1. H2 on Al-terminated Al3Ta(110) with 8.6 preadsorbed CH3 per nm², surface cell area 1.4 nm²: rev-vdW-DF2 (remark: the layer has a lower arrangement that the search missed) net Bader charge on the adsorbate 0.00 e, work function change on adsorption -0.01 eV, highest harmonic wavenumber of the adsorbate 4279 cm-1
2. H(ads) on Mo3Si(110) (Si termination, C precoverage 8.9 nm⁻²), surface cell area 1.35 nm²: rev-vdW-DF2 (remark: the surface itself rearranges; may include a further rebuilding of the surface) net Bader charge on the adsorbate -0.63 e, work function change on adsorption 0.02 eV, highest harmonic wavenumber of the adsorbate 2069 cm-1
3. Ta(NMe2)5 adsorbed on GaN(0001), with OH on three in four of the top Ga atoms and H2O on the rest, coverage 0.95 per nm², intact: r2SCAN+rVV10 (remark: the slab has an unscreened polarization field; the surface is metastable, as it has a lower form) net Bader charge on the adsorbate 0.02 e, vacuum level shift on adsorption -0.36 eV
4. CH3 adsorbed on Ni-terminated δ-Ni2Si(100) (axes b < a < c) precovered with 5.7 Cl per nm², 1.05 nm² cell: rev-vdW-DF2 net Bader charge on the adsorbate -0.50 e, work function change on adsorption -0.29 eV, highest harmonic wavenumber of the adsorbate 3038 cm-1
5. adsorbed CH2CHCHC on Rh(100): rev-vdW-DF2 net Bader charge on the adsorbate -0.52 e, work function change on adsorption (one adsorbate per 1.16 nm²) -0.56 eV, highest harmonic wavenumber of the adsorbate 3059 cm-1
6. Ir(hfac) adsorbed on Ir(100), hfac: hexafluoroacetylacetonate: rev-vdW-DF2 net Bader charge on the adsorbate -0.79 e, work function change on adsorption (one adsorbate per 1.86 nm²) 0.06 eV, highest harmonic wavenumber of the adsorbate 2991 cm-1
7. CH3 adsorbed on Ru(0001) precovered with 1.3 hfac per nm², 1.59 nm² cell, hfac: hexafluoroacetylacetonate: rev-vdW-DF2 net Bader charge on the adsorbate -0.24 e, work function change on adsorption -0.09 eV, highest harmonic wavenumber of the adsorbate 2783 cm-1
8. adsorption of Si2Cl6 on Ta-terminated θ-TaN(0001) (bare), adsorbed without dissociation, 1.12/nm²: r2SCAN+rVV10 (remark: the surface is metastable, as it has a lower form; at best metastable, as a reacted form is lower in r2SCAN+rVV10) net Bader charge on the adsorbate -0.27 e, work function change on adsorption -1.28 eV
9. GeH4 on a fluorinated bixbyite In2O3(111) slab with 3.4 F in bridging sites per nm², adsorbed without dissociation, 0.56/nm²: r2SCAN+rVV10 (remark: at best metastable, as a reacted form is lower in r2SCAN+rVV10) net Bader charge on the adsorbate 0.06 e, vacuum level shift on adsorption -0.31 eV
10. I adsorbed on the Si-terminated (112) surface of tetragonal WSi2 with 12.9 preadsorbed O atoms per nm², surface cell area 1.24 nm²: rev-vdW-DF2 (remark: the surface itself rearranges; may include a further rebuilding of the surface) net Bader charge on the adsorbate -0.42 e, work function change on adsorption 0.11 eV, highest harmonic wavenumber of the adsorbate 135 cm-1
11. pyridine adsorbed on hydroxylated monoclinic ZrO2(-111), with 2.3 terminal OH, 2.3 bridging OH and 2.3 H2O per nm², coverage 0.75 per nm², intact: r2SCAN+rVV10 net Bader charge on the adsorbate 0.07 e, vacuum level shift on adsorption -0.84 eV
12. RuCp2 adsorbed on bare TiN(111), ending in Ti, adsorbed without dissociation, 1.08/nm²: r2SCAN+rVV10 (remark: partly dissociated, with a bond stretched by over 18%; may include a change of the slab's magnetic state; the slab's magnetism is unchecked; the slab's magnetism is probably much exaggerated; at best metastable, as a reacted form is lower in r2SCAN+rVV10) net Bader charge on the adsorbate -3.41 e, work function change on adsorption -1.13 eV, magnitude of the adsorbate's Hirshfeld spin moment 0.06 μB
13. SiH3Cl/RhSi(011) (MnP-type, b < a < c setting, Si-terminated) with 15.2 F/nm² preadsorbed, surface cell area 1.58 nm²: rev-vdW-DF2 (remark: the surface itself rearranges; the layer rearranges into a lower form than its reference; an adsorbed state may be short-lived; the layer has a lower arrangement that the search missed; may include a further rebuilding of the surface; the layer is metastable) net Bader charge on the adsorbate 0.03 e, work function change on adsorption -0.19 eV, highest harmonic wavenumber of the adsorbate 2204 cm-1
14. Si2Cl6 adsorbed on Si-terminated CoSi2(111) precovered with 2.7 Me-amd per nm², 1.49 nm² cell, Me-amd: N,N'-dimethylacetamidinate: rev-vdW-DF2 (remark: the layer has a lower arrangement that the search missed) net Bader charge on the adsorbate -0.08 e, work function change on adsorption 0.28 eV, highest harmonic wavenumber of the adsorbate 572 cm-1
15. EtSH adsorbed on bare rutile GeO2(110), adsorbed without dissociation, 0.93/nm²: r2SCAN+rVV10 net Bader charge on the adsorbate 0.27 e, vacuum level shift on adsorption -1.26 eV
16. CH3CH2OH adsorbed on CO-precovered Mo(110) with 10.7 CO per nm², surface cell area 1.12 nm²: rev-vdW-DF2 net Bader charge on the adsorbate 0.12 e, work function change on adsorption -0.64 eV, highest harmonic wavenumber of the adsorbate 3439 cm-1